Calculated properties

DFT (r2SCAN) predicts that a Ga atom (neighbours O at 1.84, 1.86, 1.88 and 1.91 Å; nearest metal In at 2.94 Å; 2.38 Å from the defect) at interstitial H (charge +1; as a hydroxyl; nearest metals Ga at 2.4 Å, Ga at 2.5 Å, In at 2.5 Å, Ga at 2.6 Å and In at 2.8 Å) in In-Ga-O in the amorphous phase (In:Ga at. ratio 1:2) (remark: not checked against measurements; a learned potential made the glass; without the cell's charged background, about 0.2 eV higher per unit of positive charge; with the core hole its sign may differ) has an initial-state chemical shift of the Ga 1s binding energy from its mean in the defect-free film of 0.56 eV and an initial-state gallium 1s core-electron binding energy minus that of the same atom without the defect of 0.65 eV. r2SCAN+rVV10 gives the reaction O-AlMeCl* + H2O → O-AlCl(OH)* + CH4 (co-reactant's ligand exchange; following O-H* + AlMe2Cl → O-AlMeCl* + CH4; the grafted Al is bonded to one O and one OH of the surface) on hydroxylated monoclinic HfO2(-111), with 2.3 terminal OH and 2.3 bridging OH per nm² (1.31 nm² cell) a zero-point correction to E$_{a}$ from the adsorbed state of -0.13 eV, a ZPE correction to the apparent activation barrier, measured from the separated reactants of -0.01 eV, a ΔE$_{ZPE}$ of adsorption, prior to reaction of 0.12 eV and a ΔZPE of reaction (separated reactants → separated products) of 0.04 eV. DFT (PBEsol) predicts that an SnS-type monolayer of Sn$_{2}$SeTe (Sn and Se above, Sn and Te below) (in a form with the polar displacement along the diagonal, on its own relaxed lattice) (remark: not checked against measurements) has an energy measured from that of the polar phase of 2.63 meV per 4-atom cell. harmonic transition-state theory on RPBE//rev-vdW-DF2 gives the reaction Co(CH2CHCH2)(CO)2* → Co(CH2CHCH2)(CO)* + CO* on Co/Si-terminated CoSi2(110) (remark: the saddle is mainly another motion than the bond's breaking) a log10 k$_{f}$(200 °C) in s⁻¹ of 6.3, a log10 k$_{f}$(300 °C) in s⁻¹ of 7.4, a log10 k$_{f}$(400 °C) in s⁻¹ of 8.2 and a log10(k$_{rev}$/s⁻¹) at 300 °C, per site at unit coverages of 3.6. r2SCAN+rVV10 + transition-state theory with a kT/h prefactor gives a Si dangling bond back-bonded to two O and one Ge near the SiO$_{2}$/Ge(001) interface (1.1 Å into the amorphous SiO2 from interface 2, total charge 0, reaction: Si• + HCl → Si-Cl + H) (remark: one path at one site in one model; not checked against measurements) an order of magnitude, log10(k/s⁻¹), of the forward rate with zero-point vibrational energy correction at 125 °C of 9.0 and an order of magnitude, log10(k/s⁻¹), of the forward rate with zero-point vibrational energy correction at 400 °C of 10.8. DFT (r2SCAN) gives the point defect B$_{i}$ in trimolybdenum silicide (space group No. 223) (most stable site, B next to 1 Si and 4 Mo, B taken from α-rhombohedral B) (remark: not checked against measurements) a heat of solution without zero-point correction of 3.44 eV. r2SCAN on r2SCAN+rVV10 geometries predicts that an O atom (bonded to N of the surface) of reacted O2 (split into O (on N) and O (on Si)) on a-Si$_{2}$N$_{2}$O terminated by NH$_{2}$ (1.7 nm⁻²), OH (3.4 nm⁻²) and NH (3.4 nm⁻²) (coverage 0.85 per nm²) (remark: one small patch, and a learned potential made the glass; the surface is metastable, as it has a lower form; other products may be lower; less sure, as electrons probably drifted into a level that the hole pulls down) has a Bader charge of O with the core hole (hole charge included) of -0.27 e and a Bader electron gain ΔN of the adsorbate in response to core ionization (overestimates the transferred charge) of 0.83. DFT (PBEsol) predicts that the non-polar Pbcn phase of HfO$_{2}$ with 3.12% of the cations replaced by Si and 3.12% by Ce (stress-free, one quasi-random Hf30SiCeO64 cell) (remark: not checked against measurements) has a shortest lattice parameter of the pseudocubic cell of 4.909 angstrom, a median of the three pseudocubic lattice parameters of 5.180 angstrom and a length of the longest pseudocubic cell edge of 5.678 angstrom. LAK with a full core hole on r2SCAN geometries predicts that an O atom (neighbours In at 2.05 Å (which has 6 O), In at 2.10 Å (5 O), In at 2.10 Å (5 O); 2.07 Å from the defect) at an O vacancy (charge +2; the missing O was bonded to 3 In; nearest metals In at 1.8 Å, In at 2.4 Å, In at 2.5 Å, In at 3.2 Å and In at 3.3 Å) in amorphous In-Ga-Zn oxide (In:Ga:Zn = 10:1:1) (1 eV broadening, energy scale calibrated to ZnO's measured peak) (remark: such values missed their lab check; a learned potential made the glass) has an onset energy of the oxygen K-edge NEXAFS spectrum at the 0.25 Mb level of 530.95 eV, an O K-edge XAS intensity-weighted average energy (IWAE, 528–548 eV) of 538.69 eV, an E$_{peak}$ (O K-edge XAS, peak 1 of 6) of 532.0 eV, an energy position of oxygen K-edge XANES peak 2 of 6 of 534.2 eV, an O K-edge photoabsorption peak location (no. 3 of 6) of 537.2 eV and a 4th peak energy in O K-XANES (of 6 peaks) of 541.0 eV. r2SCAN ΔSCF predicts that P on S's site next to a vacancy of Mo in 2H-MoS2 (space group P63/mmc) (2H polytype, at the measured lattice, charge -3, atom: S with 1 P at 2.08 Å and 2 Mo at 2.42 Å, 1.9 Å from the defect) (remark: such values missed their lab check, which had only other elements; an unsure alignment) has a change in sulfur 2p binding energy from its perfect-crystal value of -0.71 eV and an initial-state contribution to the S 2p core-level shift relative to the perfect crystal of -0.78 eV. optB88-vdW//rev-vdW-DF2 gives atomic I adsorbed on Ni-terminated δ-Ni$_{2}$Si(100) (axes b < a < c) precovered with 5.7 CO per nm² (1.05 nm² cell) (remark: the same calculation in rev-vdW-DF2 missed its lab check on clean surfaces; the layer rearranges into a higher form than its reference, and a lower one may exist) a binding energy to the surface (negative if bound) of -2.53 eV and a ΔΔE_ads vs. clean surface (positive = weaker binding) of 0.53 eV. r2SCAN with half a core hole gives an O atom (neighbours Ga at 1.88 Å (which has 5 O), Zn at 1.95 Å (4 O), Zn at 2.00 Å (4 O), In at 2.42 Å (6 O)) in amorphous In-Ga-Zn oxide (In:Ga:Zn = 1:4:1) (defect-free, quenched sample 3, 1 eV broadening, energy scale calibrated to ZnO's measured peak) (remark: not checked against measurements; a learned potential made the glass) a σ$_{peak}$ (O K-edge absorption, 1st of 4 peaks) of 1.10 Mb, an O K-edge absorption cross section at the 2nd of 4 peaks of 0.80 Mb, an O K-edge NEXAFS cross section at the 3rd of 4 maxima of 0.65 Mb and a σ$_{abs}$ at the 4th of 4 O K-edge maxima of 0.70 Mb. ωB97M-V//ωB97X-D3(BJ) predicts that gaseous Rh(CO)(PMe3) (name: carbonyl(trimethylphosphine)rhodium) (remark: not checked against measurements; unsure, as CCSD(T) disagrees) has a vertical EA of 0.42 eV, an EA (adiabatic) of 0.78 eV and a VDE of the anion of 1.41 eV. HSE06 on r2SCAN geometries predicts that a Zn atom (bonded to 4 O; 3.97 Å from the defect) at an O vacancy (charge 0; the missing O was bonded to 1 Ga and 2 Zn; nearest metals Zn at 1.3 Å, Ga at 1.6 Å, Zn at 1.7 Å, Zn at 3.4 Å and Ga at 3.5 Å) in Ga-Zn-O in the amorphous phase (Ga:Zn at. ratio 1:2) (remark: such values missed their lab check; a learned potential made the glass) has a zinc-67 quadrupolar coupling C_Q of 15.4 MHz. DD-PBE0 predicts that Cl-doped amorphous In-Ga-O (one Cl_O, In:Ga = 3:1) (remark: a learned potential made the glass; not checked against measurements; some sites trap no further electrons; some of its traps are shallow in r2SCAN, and may ionise in a larger cell) has a standard deviation of the (+1/-1) charge transition level over sites of 0.47 eV. DD-r2SCAN predicts that Re on Ga's site in zinc-blende GaP (space group F-43m) (in its lowest form at each charge) (remark: not checked against measurements) has a transition level ε(0/-) measured from the VBM of 1.87 eV, a pressure dependence of the (0/-1) level above E$_{V}$, d(E$_{T}$ − E$_{V}$)/dP of -1 meV/GPa and a pressure coefficient of the energy separation from the (0/-1) level up to the CBM of -17 meV/GPa. optB86b-vdW on r2SCAN geometries gives dissolved Bi in niobium (space group No. 229) (remark: the same calculation in r2SCAN missed its lab check on differences between solutes) an equilibrium activation energy for diffusion by the vacancy mechanism, relative to its most stable site of 3.16 eV. TASK on r2SCAN geometries predicts that AlSb (F-43m) with 6.25% of the Al atoms replaced by Zn (1.1×10²¹ cm⁻³) (periodic array of neutral dopants, at the undoped r2SCAN+rVV10 lattice, no spin-orbit coupling) (remark: not checked against measurements) has a rigid-band Fermi energy measured downward from the valence band edge of the dopant-free host at matched hole density of 0.283 eV and a rigid-band density of states at the Fermi level of the undoped host at the same hole concentration of 5.9e+21 per eV per cm³. DFT (r2SCAN) gives a Zn atom (bonded to 4 O; 3.62 Å from the defect) at interstitial H (charge -1; as a hydroxyl; nearest metals Zn at 2.5 Å, Zn at 2.5 Å, Zn at 2.7 Å, Ga at 2.8 Å and In at 3.1 Å) in a-In–Ga–Zn–O with cation ratio In:Ga:Zn = 1:1:2 (remark: not checked against measurements; a learned potential made the glass; it may ionize in a larger cell; metals trap two of the electrons, and in HSE06 such forms are almost never as stable as charge +1; includes a lasting rearrangement of the glass; without the cell's charged background, about 0.2 eV higher per unit of positive charge; with the core hole its sign may differ) an initial-state chemical shift of the Zn 1s binding energy from its mean in the defect-free film of 0.07 eV and an initial-state zinc 1s core-electron binding energy minus that of the same atom without the defect of 0.09 eV. PW6B95-D3(BJ)//ωB97X-D3(BJ) predicts that the reactant complex of the gas-phase protolysis Sc(Me-amd)Cp2 + CH3OH → Sc(CH3O)Cp2 + HMe-amd (singlet; HMe-amd: N,N'-dimethylacetamidine, Me-amd: N,N'-dimethylacetamidinate) (remark: not checked against measurements) has an enthalpy minus the summed enthalpies of the isolated reactants, all at 298 K of -23.9 kJ/mol. ωB97M-V//r2SCAN+rVV10 predicts that the ligand transfer F* + TiCl4 → Cl* + TiFCl3, which hands Cl to a top Hf atom (originally bonded to 6 F; already with 2 Cl in place of as many F) on (100) facet of HfF$_{4}$ (1.52 nm² cell) (remark: r2SCAN+rVV10 missed its lab check on barriers; a higher saddle may lie on the way; other bonds change too; the barrier may be largely the molecule's release from another site; the saddle may be that of another motion) has an intrinsic barrier from the adsorbed state of 0.70 eV, a transition-state energy vs. reactants at infinite separation of -0.35 eV, a reverse reaction barrier with the products still adsorbed of 0.31 eV and an E$_{a}$,overall (largest rise from any state to a later one, incl. desorption) of 1.52 eV. r2SCAN + one-dimensional multiphonon theory with HSE06 coupling predicts that the V$_{As}$–Ga$_{As}$ complex in cubic gallium arsenide (net spin 1 μB at charge -2 and 0 μB at charge -3, in a metastable form at charge -2) (remark: one charge is never the lowest (negative U); the same atoms are lower as another defect; such values missed their lab check badly, and real capture can be far faster) has a direct NMP electron capture cross section, 300 K, charge state -2 of 6.6e-19 cm². HSE06-D3//r2SCAN+rVV10 predicts that HCOOH adsorbed on GaN(0001), with NH2 on three in four of the top Ga atoms and NH3 on the rest (coverage 0.95 per nm², intact) (remark: not checked against measurements; the slab has an unscreened polarization field; at best metastable, as a reacted form is lower in r2SCAN+rVV10) has a ΔE$_{ads}$ (negative means binding) of -0.60 eV. ωB97M-V//ωB97X-D3(BJ) predicts that the gas-phase dissociation CrO2(OEt)2 → CrO2(OEt) + OEt (remark: not checked against measurements; the double hybrid and the other functionals disagree; a structure keeps a stray imaginary mode) has a BDE at 0 K of 2.76 eV. hybrid DFT (HSE06) predicts that the V$_{La}$–Hf$_{Al}$ complex in rhombohedral lanthanum aluminate (space group No. 167) (in its lowest form at each charge) (remark: rough, as the host's stress is far from linear; the supercell may bias an open shell's anisotropy; it may have changed its form; not checked against measurements) has a thermodynamic transition level (-1/-2) relative to the valence band maximum, uniaxial stress along [100] giving +1% strain, energetically preferred orientation of 0.702 eV. ωB97M-V/SMD//B3LYP-D4 gives the aqueous cleavage of the Si-H bond of Si(SiH3)2(OH)-H (a cluster model of silicon) by OH⁻ (3 further explicit waters, etchant at 1 mol/L, associative path) (remark: this method missed its lab check; no saddle was found, so a constrained structure stands in for it) a Gibbs free energy of the first transition state (Si-O bond formation) relative to the separated reactants at 25 °C of 30.7 kJ/mol and a ΔG(isolated reactants → transition state 2) for cleavage of the Si–H bond at 25 °C of 36.8 kJ/mol. PBEsol on rescaled r2SCAN geometries gives the point defect O$_{i}$ in Ta$_{4}$N$_{5}$ (space group No. 87) (under 1 bar of O2, if no compound forms) (remark: not checked against measurements) a log10 of the oxygen solubility (atoms per host atom) at 100 °C of -20.2, a log10 of the oxygen solubility (atoms per host atom) at 400 °C of -13.4 and a log10 of the oxygen solubility (atoms per host atom) at 800 °C of -10.3. DFT-LDA predicts that Na-doped m-HfO$_{2}$ (P21/c), 6.25 cat% Na, with 4.69% compensating O vacancies (stress-free, one quasi-random Hf30Na2O61 cell) (remark: not checked against measurements) has a calculated band gap (counting any defect levels) of 3.61 eV. PBEsol on HSE06 geometries predicts that the point defect Al$_{Si}$ in zircon-type ZrSiO$_{4}$ (charge 0, spin 1/2, about Cs symmetry, nucleus: Zr with 8 O at 2.07 to 2.30 Å, 2.22 Å from the atom with the most spin) (remark: a lower, rearranged state exists; the isotropic part lacks core polarization) has a ⁹¹Zr dipolar hyperfine term T (A∥ = a$_{iso}$ + 2T) of 0.33 MHz. PBEsol ΔSCF on r2SCAN+rVV10 geometries predicts that an N atom (bonded to 2 C and Hf; one of 3 alike) of intact adsorbed Hf(NMe2)4 on AlN(10-10), with one F on each top Al and one H on each top N (coverage 1.08 per nm²) (remark: its lab check passed, but had no case like this) has a N 1s core ionization energy (relative to the vacuum level of the surface with no adsorbate, calibrated using one experimental peak) of 403.74 eV and a XPS chemical shift of N 1s from the substrate component of 0.23 eV. transition-state theory on RPBE with r2SCAN+rVV10's prefactor predicts that a single W adatom on Mo(110) with Ag in a quarter of its top layer (remark: not checked against measurements; the adatom is metastable, as it's lower once it enters or rearranges the surface; the added element's arrangement is assumed; the prefactor is assumed, and may be tenfold off) has an exchange rate per path with a surface atom at 25 °C of 3.6e-12 s⁻¹, an exchange rate per path with a surface atom at 100 °C of 2.2e-07 s⁻¹, an exchange rate per path with a surface atom at 250 °C of 0.064 s⁻¹ and an exchange rate per path with a surface atom at 400 °C of 68 s⁻¹. r2SCAN+rVV10 gives layered hexagonal (held flat) Zn$_{0.67}$Mg$_{0.33}$O with S on 8.33% of the anion sites (stress-free, one quasi-random Zn32Mg16O44S4 cell) (remark: the same calculation in HSE06 missed its lab check) a calculated band gap (counting any defect levels) of 1.97 eV.